- adsorbed CH<sub>2</sub> on bare Cu(111), coverage 1.14 × 10¹⁴ cm⁻², molecular state: r2SCAN+rVV10 shortest C_ads–Cu_surf bond distance 1.96 Å, largest change in C–H bond distance upon adsorption 0.029 Å
- C2H6 adsorbed on bare Cu2O(111), coverage 0.81 per nm², intact: r2SCAN+rVV10 shortest C_ads–Cu_surf bond distance 2.29 Å, shortest H_ads–Cu_surf bond distance 1.85 Å, largest change in C–H bond distance upon adsorption 0.030 Å, largest change in C–C bond distance upon adsorption -0.002 Å